Relaxed structures from a DFT study of the reaction Si-O-H* + ZrCl4 → Si-O-ZrCl3* + HCl (next cycle's ligand exchange; following O-H* + SiCl4 → O-SiCl3* + HCl and then O-SiCl3* + H2O → O-SiCl2(OH)* + HCl and then O-SiCl2(OH)* + H2O → O-SiCl(OH)2* + HCl and then O-SiCl(OH)2* + H2O → O-Si(OH)3* + HCl; the grafted Si is bonded to one O of the surface) on α-cristobalite SiO2(101) with 4.9 single silanols per nm²

They can include metastable forms, forms that only their symmetry keeps from distorting, and reference structures, such as a clean host or a free molecule. Many lattices were held, and may come from another functional. Learned potentials proposed many of the starting structures, and made any amorphous part.

A slab (4 Cl, 18 H, 67 O, 33 Si and 1 Zr atoms), relaxed in r2SCAN+rVV10 with the first 40 atoms held:
123
Lattice="12.8567 0 0 -2.0524 12.6918 0 0 0 25" pbc="T T F"
H 7.08 2.814 6
H 3.353 5.987 6
H -0.375 9.16 6
H 8.755 12.333 6
H 1.73 0.184 6.474
H 10.859 3.357 6.474
H 7.132 6.53 6.474
H 3.405 9.703 6.474
O 5.86 1.102 7.332
O 2.133 4.275 7.332
O 11.262 7.448 7.332
O 7.535 10.621 7.332
Si 6.589 2.542 7.355
Si 2.862 5.715 7.355
Si -0.866 8.888 7.355
Si 8.264 12.061 7.355
Si 2.254 0.294 7.843
O 9.266 0.518 7.774
Si 11.383 3.467 7.843
O 5.539 3.691 7.774
Si 7.656 6.64 7.843
O 1.812 6.864 7.774
Si 3.929 9.813 7.843
O 10.942 10.037 7.774
O 0 2.816 7.898
O 9.129 5.989 7.898
O 5.402 9.162 7.898
O 1.675 12.335 7.898
Si 5.232 0.017 8.345
O 2.383 1.84 8.29
Si 1.505 3.19 8.345
O 11.512 5.013 8.29
Si 10.634 6.363 8.345
O 7.785 8.186 8.29
Si 6.907 9.536 8.345
O 4.058 11.358 8.29
O 7.806 2.577 8.414
O 4.078 5.75 8.414
O 0.351 8.923 8.414
O 9.48 12.096 8.414
Si 10.777 11.238 8.845
Si 9.104 1.717 8.855
O 10.41 2.669 8.867
Si 5.382 4.898 8.851
O 6.684 5.85 8.864
Si 1.646 8.064 8.85
O 2.954 9.017 8.868
O -0.774 12.191 8.869
O 5.242 0.646 9.834
O 1.545 3.785 9.848
O 10.663 7.01 9.821
O 6.974 10.182 9.821
O 1.416 7.484 10.339
O 10.554 10.638 10.326
O 8.885 1.143 10.351
O 5.207 4.362 10.364
O 9.343 5.258 11.244
O 5.555 8.453 11.165
Si 4.622 0.37 11.297
O 0.104 2.13 11.309
Si 0.91 3.531 11.309
Si 10.053 6.714 11.283
Si 6.344 9.866 11.265
O 1.784 11.647 11.263
O -0.093 4.747 11.65
O 5.292 11.039 11.632
O 3.628 1.573 11.706
O 8.991 7.87 11.663
Si 11.087 10.809 11.84
Si 9.43 1.294 11.871
Si 5.734 4.559 11.885
Si 1.958 7.652 11.854
O 10.897 0.644 12.002
O 3.437 7.014 11.973
O -0.299 10.155 11.991
O 7.206 3.937 12.074
O 9.548 2.844 12.304
O 5.819 6.11 12.343
Si 4.95 7.471 12.3
O 2.096 9.212 12.263
Si 1.222 10.566 12.33
O -1.619 12.363 12.25
O 5.818 0.344 12.384
Si 12.423 1.032 12.375
O 2.075 3.53 12.437
Si 8.757 4.252 12.38
O 11.242 6.772 12.374
O 7.488 9.858 12.401
Si 5.088 12.197 12.735
O 8.412 0.48 12.841
Si 3.443 2.756 12.802
O 4.701 3.759 12.828
Si -0.326 5.888 12.776
Si 8.819 9.018 12.802
O 10.073 10.042 12.83
O 0.967 6.86 12.854
O 5.078 8.369 13.655
O 8.918 4.952 13.837
O 1.379 11.229 13.795
O 12.58 1.651 13.866
H 4.93 10.403 14.065
H 9.81 4.989 14.209
O -0.711 5.209 14.202
O 4.82 11.373 14.164
O 3.283 2.153 14.31
O 8.715 8.386 14.282
H 8.366 7.493 14.372
H 0.132 1.067 14.523
H -0.266 4.393 14.457
H 4.736 8.107 14.519
H 4.13 2.003 14.776
H 2.26 0.939 14.89
O 1.795 0.129 15.215
Si 0.68 11.5 15.225
Cl 6.121 1.389 15.429
H -1.101 10.182 15.661
O -0.15 10.239 15.786
O 2.001 11.715 16.214
Cl 4.204 9.45 16.443
Zr 4.411 11.865 16.391
Cl 6.717 12.066 16.729
H 1.793 11.814 17.156
Cl 3.711 12.318 18.613

A slab (4 Cl, 18 H, 67 O, 33 Si and 1 Zr atoms), relaxed in r2SCAN+rVV10 with the first 40 atoms held:
123
Lattice="12.8567 0 0 -2.0524 12.6918 0 0 0 25" pbc="T T F"
H 7.08 2.814 6
H 3.353 5.987 6
H -0.375 9.16 6
H 8.755 12.333 6
H 1.73 0.184 6.474
H 10.859 3.357 6.474
H 7.132 6.53 6.474
H 3.405 9.703 6.474
O 5.86 1.102 7.332
O 2.133 4.275 7.332
O 11.262 7.448 7.332
O 7.535 10.621 7.332
Si 6.589 2.542 7.355
Si 2.862 5.715 7.355
Si -0.866 8.888 7.355
Si 8.264 12.061 7.355
Si 2.254 0.294 7.843
O 9.266 0.518 7.774
Si 11.383 3.467 7.843
O 5.539 3.691 7.774
Si 7.656 6.64 7.843
O 1.812 6.864 7.774
Si 3.929 9.813 7.843
O 10.942 10.037 7.774
O 0 2.816 7.898
O 9.129 5.989 7.898
O 5.402 9.162 7.898
O 1.675 12.335 7.898
Si 5.232 0.017 8.345
O 2.383 1.84 8.29
Si 1.505 3.19 8.345
O 11.512 5.013 8.29
Si 10.634 6.363 8.345
O 7.785 8.186 8.29
Si 6.907 9.536 8.345
O 4.058 11.358 8.29
O 7.806 2.577 8.414
O 4.078 5.75 8.414
O 0.351 8.923 8.414
O 9.48 12.096 8.414
Si 9.108 1.722 8.846
Si 5.383 4.896 8.843
Si 10.772 11.235 8.847
O 10.412 2.674 8.866
O 6.68 5.854 8.864
Si 1.65 8.063 8.856
O 2.95 9.025 8.866
O -0.774 12.185 8.87
O 1.545 3.794 9.845
O 10.693 7.027 9.81
O 6.931 10.19 9.824
O 5.215 0.61 9.857
O 8.91 1.15 10.341
O 5.23 4.294 10.33
O 1.478 7.468 10.348
O 10.5 10.64 10.321
O 9.33 5.284 11.192
O 5.489 8.533 11.237
Si 4.621 0.403 11.346
O 0.193 2.106 11.335
Si 0.934 3.542 11.317
Si 10.055 6.728 11.255
Si 6.304 9.924 11.283
O 1.764 11.696 11.418
O 8.987 7.886 11.606
O 3.649 1.631 11.744
O -0.107 4.73 11.657
O 5.303 11.13 11.681
Si 9.5 1.336 11.837
Si 5.794 4.552 11.826
Si 11.075 10.761 11.824
Si 1.995 7.652 11.876
O -0.314 10.091 11.865
O 10.953 0.66 11.969
O 7.252 3.901 12.046
O 3.473 7.037 12.076
O 9.643 2.889 12.248
O 5.922 6.123 12.153
Si 8.796 4.262 12.338
Si 5.011 7.445 12.348
O 2.092 9.218 12.265
O -1.602 12.307 12.262
O 5.831 0.426 12.426
Si 12.48 1.002 12.38
O 2.108 3.606 12.434
O 11.225 6.768 12.37
O 7.481 9.913 12.392
Si 1.159 10.528 12.364
O 8.472 0.571 12.823
Si 3.48 2.846 12.809
O 4.746 3.836 12.816
Si -0.33 5.893 12.766
O 0.965 6.857 12.84
Si 8.777 9.01 12.755
O 10.074 9.977 12.828
Si 5.126 12.315 12.758
O 8.984 4.972 13.792
O 5.194 8.052 13.839
O -0.232 1.597 13.88
O 1.092 11.02 13.888
H 9.863 4.893 14.19
O -0.72 5.235 14.203
H 6.091 8.053 14.201
O 8.414 8.292 14.167
O 3.33 2.311 14.344
H 8.755 7.4 14.311
O 4.912 11.682 14.276
H 0.212 1.015 14.517
H -0.215 4.474 14.508
H 5.67 11.167 14.605
H 4.172 2.194 14.813
H 2.254 1.139 15.015
O 1.881 0.267 15.284
Si 1.017 11.853 15.256
Cl 6.731 2.137 15.372
O 2.443 12.538 15.543
Zr 4.241 12.69 16.322
O 0.721 10.716 16.425
H 2.231 10.187 16.813
Cl 6.436 11.732 16.784
Cl 3.552 10.007 16.964
H 0.259 11.027 17.21
Cl 5.688 0.63 18.508

A slab (4 Cl, 18 H, 67 O, 33 Si and 1 Zr atoms), relaxed in r2SCAN+rVV10 with the first 40 atoms held:
123
Lattice="12.8567 0 0 -2.0524 12.6918 0 0 0 25" pbc="T T F"
H 7.08 2.814 6
H 3.353 5.987 6
H -0.375 9.16 6
H 8.755 12.333 6
H 1.73 0.184 6.474
H 10.859 3.357 6.474
H 7.132 6.53 6.474
H 3.405 9.703 6.474
O 5.86 1.102 7.332
O 2.133 4.275 7.332
O 11.262 7.448 7.332
O 7.535 10.621 7.332
Si 6.589 2.542 7.355
Si 2.862 5.715 7.355
Si -0.866 8.888 7.355
Si 8.264 12.061 7.355
Si 2.254 0.294 7.843
O 9.266 0.518 7.774
Si 11.383 3.467 7.843
O 5.539 3.691 7.774
Si 7.656 6.64 7.843
O 1.812 6.864 7.774
Si 3.929 9.813 7.843
O 10.942 10.037 7.774
O 0 2.816 7.898
O 9.129 5.989 7.898
O 5.402 9.162 7.898
O 1.675 12.335 7.898
Si 5.232 0.017 8.345
O 2.383 1.84 8.29
Si 1.505 3.19 8.345
O 11.512 5.013 8.29
Si 10.634 6.363 8.345
O 7.785 8.186 8.29
Si 6.907 9.536 8.345
O 4.058 11.358 8.29
O 7.806 2.577 8.414
O 4.078 5.75 8.414
O 0.351 8.923 8.414
O 9.48 12.096 8.414
Si 5.383 4.896 8.843
Si 10.776 11.241 8.839
Si 9.102 1.717 8.851
O 10.412 2.665 8.869
O 6.682 5.852 8.864
Si 1.652 8.064 8.859
O 2.952 9.025 8.866
O -0.773 12.193 8.871
O 5.246 0.61 9.848
O 10.642 7.006 9.828
O 6.944 10.21 9.809
O 1.551 3.779 9.851
O 8.871 1.134 10.34
O 5.219 4.306 10.332
O 10.525 10.667 10.319
O 1.49 7.481 10.36
O 5.572 8.473 11.183
Si 4.699 0.397 11.348
Si 0.973 3.527 11.333
O 9.435 5.192 11.269
Si 10.083 6.673 11.307
Si 6.349 9.888 11.268
O 0.221 2.088 11.373
O 1.874 11.676 11.464
O 3.698 1.611 11.712
O -0.07 4.696 11.699
O 8.97 7.761 11.747
O 5.304 11.044 11.699
Si 9.475 1.251 11.836
Si 5.83 4.521 11.818
O -0.239 10.133 11.81
Si -1.724 10.752 11.808
O 10.948 0.581 11.868
Si 2.037 7.642 11.882
O 7.282 3.842 11.966
O 3.527 7.039 12.039
O 5.96 6.083 12.193
Si 12.443 0.949 12.322
O 9.653 2.787 12.295
Si 5.069 7.424 12.315
O 2.127 9.198 12.313
O 7.552 9.878 12.342
O -1.591 12.297 12.311
O 5.929 0.46 12.396
O 2.158 3.569 12.438
Si 8.812 4.173 12.37
O 11.304 6.752 12.361
Si 1.214 10.525 12.39
Si 3.535 2.806 12.794
O 4.799 3.794 12.82
Si -0.272 5.876 12.803
Si 8.836 8.995 12.789
O 10.171 9.899 12.765
Si 5.135 12.218 12.795
O 8.511 0.448 12.851
O 1.044 6.814 12.853
O 5.259 8.108 13.782
O 12.463 1.545 13.877
O 8.854 4.806 13.852
O 1.08 11.01 13.913
H 12.227 2.485 13.953
O -0.673 5.223 14.23
H 6.11 7.955 14.216
O 3.385 2.219 14.305
H 9.7 4.937 14.296
O 8.559 8.415 14.277
O 4.777 11.587 14.258
H 5.006 10.66 14.403
H 4.139 1.738 14.697
H -0.031 4.816 14.833
H 2.323 1.202 14.85
H 8.891 8.944 15.011
O 1.912 0.36 15.224
H 3.237 12.263 15.16
Si 1.015 11.85 15.285
Cl 10.013 11.408 15.422
O 2.405 12.689 15.439
Zr -0.095 0.899 16.147
Cl 0.878 3.16 16.12
Cl 10.581 1.73 16.51
O 0.646 10.831 16.467
H 0.223 11.18 17.26
Cl 0.689 0.249 18.28

A slab (4 Cl, 18 H, 67 O, 33 Si and 1 Zr atoms), relaxed in r2SCAN+rVV10 with the first 40 atoms held:
123
Lattice="12.8567 0 0 -2.0524 12.6918 0 0 0 25" pbc="T T F"
H 7.08 2.814 6
H 3.353 5.987 6
H -0.375 9.16 6
H 8.755 12.333 6
H 1.73 0.184 6.474
H 10.859 3.357 6.474
H 7.132 6.53 6.474
H 3.405 9.703 6.474
O 5.86 1.102 7.332
O 2.133 4.275 7.332
O 11.262 7.448 7.332
O 7.535 10.621 7.332
Si 6.589 2.542 7.355
Si 2.862 5.715 7.355
Si -0.866 8.888 7.355
Si 8.264 12.061 7.355
Si 2.254 0.294 7.843
O 9.266 0.518 7.774
Si 11.383 3.467 7.843
O 5.539 3.691 7.774
Si 7.656 6.64 7.843
O 1.812 6.864 7.774
Si 3.929 9.813 7.843
O 10.942 10.037 7.774
O 0 2.816 7.898
O 9.129 5.989 7.898
O 5.402 9.162 7.898
O 1.675 12.335 7.898
Si 5.232 0.017 8.345
O 2.383 1.84 8.29
Si 1.505 3.19 8.345
O 11.512 5.013 8.29
Si 10.634 6.363 8.345
O 7.785 8.186 8.29
Si 6.907 9.536 8.345
O 4.058 11.358 8.29
O 7.806 2.577 8.414
O 4.078 5.75 8.414
O 0.351 8.923 8.414
O 9.48 12.096 8.414
Si 5.381 4.896 8.841
Si 10.775 11.239 8.847
Si 9.103 1.718 8.852
O 10.412 2.668 8.869
O 6.682 5.85 8.864
Si 1.653 8.063 8.858
O 2.951 9.025 8.866
O -0.773 12.19 8.871
O 5.223 0.624 9.847
O 1.563 3.811 9.83
O 10.68 6.981 9.836
O 6.93 10.201 9.816
O 8.884 1.149 10.348
O 5.2 4.301 10.327
O 10.515 10.682 10.337
O 1.49 7.473 10.355
O 5.539 8.489 11.207
Si 4.662 0.384 11.342
O 0.21 2.091 11.285
Si 0.945 3.541 11.286
O 9.329 5.236 11.253
Si 10.068 6.675 11.297
Si 6.317 9.905 11.276
O 1.838 11.658 11.403
O -0.12 4.699 11.628
O 3.644 1.58 11.741
O 9.005 7.83 11.667
O 5.29 11.075 11.701
Si 5.779 4.527 11.821
Si 11.093 10.775 11.842
O 10.933 0.642 11.935
Si 9.451 1.284 11.857
Si 2.012 7.639 11.885
O -0.284 10.143 11.866
O 7.228 3.843 11.992
O 3.5 7.045 12.08
O 5.929 6.088 12.186
Si 12.45 1.003 12.309
O 9.612 2.829 12.311
Si 5.045 7.434 12.34
O 2.085 9.195 12.308
O -1.622 12.327 12.326
O 5.879 0.449 12.399
O 2.117 3.598 12.398
Si 8.757 4.203 12.366
O 11.244 6.692 12.409
O 7.515 9.899 12.361
Si 1.195 10.536 12.38
Si 3.477 2.804 12.779
O 4.727 3.81 12.811
Si -0.293 5.835 12.783
O 1.001 6.803 12.834
Si 8.797 9.003 12.766
O 10.119 9.93 12.806
Si 5.101 12.239 12.812
O 8.468 0.488 12.854
O 12.579 1.71 13.816
O 8.882 4.885 13.834
O 5.255 8.088 13.813
H 12.345 2.655 13.852
O 1.147 11.085 13.882
O -0.587 5.08 14.187
H 6.154 8.045 14.171
O 8.395 8.363 14.205
O 3.334 2.181 14.279
O 4.748 11.626 14.277
H 9.511 4.502 14.456
H 8.887 7.595 14.514
H 5.155 10.789 14.527
H 2.399 1.04 14.782
H 0.107 4.849 14.824
H 3.041 2.795 14.98
O 1.881 0.29 15.213
Cl 9.67 11.756 15.313
Si 0.865 11.667 15.357
H 3.069 12.072 15.484
O 2.246 12.22 15.972
Zr -0.066 1.045 16.063
Cl 1.205 3.234 16.131
O 0.097 10.553 16.222
Cl 10.785 2.296 16.365
H -0.333 10.811 17.044
Cl 0.54 0.279 18.209

A slab (4 Cl, 18 H, 67 O, 33 Si and 1 Zr atoms), relaxed in r2SCAN+rVV10 with the first 40 atoms held:
123
Lattice="12.8567 0 0 -2.0524 12.6918 0 0 0 25" pbc="T T F"
H 7.08 2.814 6
H 3.353 5.987 6
H -0.375 9.16 6
H 8.755 12.333 6
H 1.73 0.184 6.474
H 10.859 3.357 6.474
H 7.132 6.53 6.474
H 3.405 9.703 6.474
O 5.86 1.102 7.332
O 2.133 4.275 7.332
O 11.262 7.448 7.332
O 7.535 10.621 7.332
Si 6.589 2.542 7.355
Si 2.862 5.715 7.355
Si -0.866 8.888 7.355
Si 8.264 12.061 7.355
Si 2.254 0.294 7.843
O 9.266 0.518 7.774
Si 11.383 3.467 7.843
O 5.539 3.691 7.774
Si 7.656 6.64 7.843
O 1.812 6.864 7.774
Si 3.929 9.813 7.843
O 10.942 10.037 7.774
O 0 2.816 7.898
O 9.129 5.989 7.898
O 5.402 9.162 7.898
O 1.675 12.335 7.898
Si 5.232 0.017 8.345
O 2.383 1.84 8.29
Si 1.505 3.19 8.345
O 11.512 5.013 8.29
Si 10.634 6.363 8.345
O 7.785 8.186 8.29
Si 6.907 9.536 8.345
O 4.058 11.358 8.29
O 7.806 2.577 8.414
O 4.078 5.75 8.414
O 0.351 8.923 8.414
O 9.48 12.096 8.414
Si 5.382 4.897 8.849
Si 10.776 11.238 8.843
Si 9.102 1.716 8.856
O 10.409 2.668 8.867
O 6.684 5.85 8.865
Si 1.648 8.065 8.851
O 2.955 9.018 8.868
O -0.773 12.19 8.869
O 5.249 0.647 9.835
O 1.552 3.789 9.845
O 10.654 6.999 9.828
O 6.978 10.188 9.817
O 8.876 1.135 10.349
O 1.429 7.491 10.346
O 10.545 10.637 10.322
O 5.202 4.35 10.356
O 5.581 8.443 11.161
Si 4.633 0.366 11.297
O 0.094 2.131 11.28
Si 0.909 3.527 11.302
O 9.344 5.263 11.285
Si 10.058 6.716 11.3
Si 6.352 9.866 11.261
O 1.802 11.638 11.253
O -0.087 4.746 11.646
O 5.288 11.028 11.629
O 3.631 1.562 11.708
O 9.008 7.883 11.684
Si 11.095 10.818 11.827
Si 9.425 1.28 11.869
Si 5.738 4.543 11.873
Si 1.968 7.657 11.863
O 10.896 0.631 11.986
O 3.452 7.03 11.988
O -0.293 10.158 11.964
O 7.204 3.911 12.056
O -1.61 12.374 12.23
O 9.547 2.828 12.302
O 5.832 6.096 12.322
Si 4.974 7.462 12.297
O 2.096 9.216 12.283
Si 1.223 10.57 12.322
O 5.822 0.339 12.392
Si 12.418 1.036 12.353
O 2.07 3.512 12.435
Si 8.748 4.232 12.395
O 11.258 6.776 12.379
O 7.498 9.871 12.395
Si 5.086 12.179 12.741
O 8.414 0.459 12.843
Si 3.444 2.749 12.798
O 4.699 3.755 12.821
Si -0.315 5.883 12.779
Si 8.832 9.042 12.809
O 10.095 10.056 12.838
O 0.98 6.854 12.856
O 5.143 8.335 13.664
O 12.566 1.666 13.839
O 1.343 11.256 13.782
O 8.868 4.89 13.871
H 4.953 10.374 14.038
H 9.753 4.982 14.249
O -0.685 5.194 14.202
O 4.802 11.336 14.156
O 3.29 2.155 14.311
O 8.745 8.45 14.306
H -0.279 4.347 14.417
H 0.177 1.1 14.477
H 8.149 7.715 14.48
H 4.667 8.139 14.484
H 2.238 0.978 14.845
H 4.134 1.984 14.775
O 1.717 0.185 15.13
Si 0.552 11.521 15.168
H -1.247 10.16 15.356
Cl 6.077 1.272 15.523
O -0.34 10.275 15.653
Cl 3.79 9.311 16.245
O 1.815 11.708 16.232
Zr 4.215 11.698 16.394
Cl 6.508 11.66 16.852
H 1.578 11.844 17.162
Cl 3.535 12.09 18.634

A slab (4 Cl, 18 H, 67 O, 33 Si and 1 Zr atoms), relaxed in r2SCAN+rVV10 with the first 40 atoms held:
123
Lattice="12.8567 0 0 -2.0524 12.6918 0 0 0 25" pbc="T T F"
H 7.08 2.814 6
H 3.353 5.987 6
H -0.375 9.16 6
H 8.755 12.333 6
H 1.73 0.184 6.474
H 10.859 3.357 6.474
H 7.132 6.53 6.474
H 3.405 9.703 6.474
O 5.86 1.102 7.332
O 2.133 4.275 7.332
O 11.262 7.448 7.332
O 7.535 10.621 7.332
Si 6.589 2.542 7.355
Si 2.862 5.715 7.355
Si -0.866 8.888 7.355
Si 8.264 12.061 7.355
Si 2.254 0.294 7.843
O 9.266 0.518 7.774
Si 11.383 3.467 7.843
O 5.539 3.691 7.774
Si 7.656 6.64 7.843
O 1.812 6.864 7.774
Si 3.929 9.813 7.843
O 10.942 10.037 7.774
O 0 2.816 7.898
O 9.129 5.989 7.898
O 5.402 9.162 7.898
O 1.675 12.335 7.898
Si 5.232 0.017 8.345
O 2.383 1.84 8.29
Si 1.505 3.19 8.345
O 11.512 5.013 8.29
Si 10.634 6.363 8.345
O 7.785 8.186 8.29
Si 6.907 9.536 8.345
O 4.058 11.358 8.29
O 7.806 2.577 8.414
O 4.078 5.75 8.414
O 0.351 8.923 8.414
O 9.48 12.096 8.414
Si 9.103 1.719 8.847
Si 5.384 4.896 8.841
Si 10.775 11.239 8.844
O 10.414 2.666 8.869
O 6.681 5.854 8.864
Si 1.652 8.064 8.86
O 2.952 9.025 8.866
O -0.773 12.191 8.872
O 10.678 7.019 9.816
O 6.923 10.202 9.817
O 5.24 0.604 9.851
O 1.542 3.784 9.85
O 8.872 1.144 10.338
O 5.232 4.288 10.326
O 10.513 10.666 10.326
O 1.489 7.483 10.36
O 9.381 5.228 11.203
O 5.512 8.521 11.226
Si 4.667 0.405 11.345
Si 0.962 3.534 11.331
Si 10.066 6.692 11.27
Si 6.313 9.921 11.283
O 0.225 2.087 11.374
O 1.828 11.692 11.463
O 3.679 1.636 11.691
O -0.094 4.696 11.698
O 8.966 7.808 11.656
O 5.308 11.112 11.71
Si 9.476 1.292 11.83
Si 5.818 4.539 11.815
O -0.272 10.126 11.839
Si 11.098 10.743 11.828
O 10.938 0.606 11.882
Si 2.014 7.653 11.89
O 7.275 3.876 12.016
O 5.942 6.108 12.145
O 3.496 7.042 12.075
Si 12.438 0.958 12.331
O 9.664 2.836 12.264
Si 8.818 4.216 12.342
Si 5.04 7.436 12.342
O 2.1 9.212 12.311
O -1.624 12.289 12.324
O 5.881 0.472 12.414
O 2.143 3.589 12.439
O 11.252 6.741 12.365
O 7.516 9.902 12.362
Si 1.185 10.536 12.398
Si 3.522 2.822 12.786
O 4.781 3.817 12.813
Si -0.307 5.88 12.798
O 0.997 6.832 12.847
Si 8.787 8.986 12.758
O 10.13 9.882 12.78
Si 5.125 12.285 12.807
O 8.492 0.527 12.852
O 8.974 4.895 13.807
O 5.244 8.047 13.828
O 12.471 1.574 13.877
H 12.362 2.536 13.942
O 1.065 11.032 13.92
O -0.712 5.231 14.227
H 6.143 8.019 14.186
O 8.387 8.366 14.205
O 3.378 2.224 14.291
H 9.827 4.801 14.252
O 4.776 11.71 14.293
H 8.906 7.634 14.553
H 4.125 1.73 14.682
H 5.385 11.098 14.716
H -0.07 4.828 14.837
H 2.304 1.219 14.854
O 1.892 0.381 15.232
H 3.217 12.292 15.169
Si 0.992 11.868 15.293
Cl 9.945 11.495 15.391
O 4.434 0.017 15.453
Cl 0.868 3.206 16.081
Zr -0.12 0.933 16.15
Cl 10.576 1.814 16.543
O 0.614 10.849 16.471
H 0.184 11.201 17.26
Cl 0.687 0.279 18.275

A slab (3 Cl, 17 H, 67 O, 33 Si and 1 Zr atoms), relaxed in r2SCAN+rVV10 with the first 40 atoms held:
121
Lattice="12.8567 0 0 -2.0524 12.6918 0 0 0 25" pbc="T T F"
H 7.08 2.814 6
H 3.353 5.987 6
H -0.375 9.16 6
H 8.755 12.333 6
H 1.73 0.184 6.474
H 10.859 3.357 6.474
H 7.132 6.53 6.474
H 3.405 9.703 6.474
O 5.86 1.102 7.332
O 2.133 4.275 7.332
O 11.262 7.448 7.332
O 7.535 10.621 7.332
Si 6.589 2.542 7.355
Si 2.862 5.715 7.355
Si -0.866 8.888 7.355
Si 8.264 12.061 7.355
Si 2.254 0.294 7.843
O 9.266 0.518 7.774
Si 11.383 3.467 7.843
O 5.539 3.691 7.774
Si 7.656 6.64 7.843
O 1.812 6.864 7.774
Si 3.929 9.813 7.843
O 10.942 10.037 7.774
O 0 2.816 7.898
O 9.129 5.989 7.898
O 5.402 9.162 7.898
O 1.675 12.335 7.898
Si 5.232 0.017 8.345
O 2.383 1.84 8.29
Si 1.505 3.19 8.345
O 11.512 5.013 8.29
Si 10.634 6.363 8.345
O 7.785 8.186 8.29
Si 6.907 9.536 8.345
O 4.058 11.358 8.29
O 7.806 2.577 8.414
O 4.078 5.75 8.414
O 0.351 8.923 8.414
O 9.48 12.096 8.414
Si 5.382 4.899 8.848
Si 10.774 11.237 8.843
Si 9.104 1.718 8.854
O 10.41 2.669 8.867
O 6.684 5.851 8.865
Si 1.647 8.065 8.851
O 2.955 9.017 8.869
O -0.773 12.187 8.87
O 5.25 0.636 9.841
O 1.552 3.782 9.849
O 10.674 7.007 9.822
O 6.965 10.183 9.824
O 1.42 7.483 10.341
O 10.514 10.632 10.315
O 8.887 1.145 10.352
O 5.209 4.355 10.357
O 9.364 5.232 11.227
O 5.572 8.435 11.163
O 1.795 11.612 11.237
Si 4.629 0.335 11.3
O 0.133 2.092 11.288
Si 0.925 3.501 11.309
Si 10.069 6.69 11.28
Si 6.358 9.847 11.275
O 3.637 1.535 11.725
O -0.09 4.704 11.662
O 8.998 7.833 11.669
O 5.306 11.006 11.685
Si 11.082 10.778 11.817
Si 9.444 1.289 11.867
Si 5.745 4.546 11.874
Si 1.96 7.642 11.858
O -0.307 10.111 11.896
O 10.91 0.635 11.991
O 3.445 7.013 11.968
O 7.219 3.928 12.056
O -1.614 12.328 12.242
O 9.56 2.833 12.319
O 5.824 6.094 12.341
Si 4.959 7.458 12.299
O 2.08 9.198 12.286
Si 1.191 10.547 12.303
O 5.816 0.295 12.402
Si 12.441 1.006 12.363
O 2.091 3.5 12.436
Si 8.768 4.241 12.371
O 11.255 6.742 12.374
O 7.512 9.837 12.4
O 8.427 0.473 12.838
Si 3.462 2.734 12.804
O 4.719 3.737 12.814
Si -0.315 5.855 12.78
O 0.979 6.825 12.848
Si 8.833 8.984 12.804
O 10.092 10.004 12.828
Si 5.106 12.186 12.76
O 5.096 8.352 13.652
O 1.262 11.245 13.749
O 8.925 4.961 13.822
O -0.261 1.623 13.852
H 9.811 4.963 14.211
O -0.694 5.181 14.21
H 5.039 10.434 14.162
O 4.881 11.401 14.231
O 3.327 2.164 14.328
O 8.708 8.351 14.283
H -0.278 4.343 14.44
H 8.471 7.42 14.356
H 0.247 1.069 14.475
H 4.77 8.08 14.519
H 4.18 2.044 14.787
H 2.275 0.987 14.908
O 1.755 0.192 15.178
Si 0.617 11.54 15.219
Cl 6.25 1.4 15.377
H -1.169 10.2 15.543
O -0.238 10.288 15.762
O 1.929 11.757 16.161
Zr 3.835 11.835 16.246
Cl 4.368 9.477 16.442
Cl 4.433 12.373 18.44
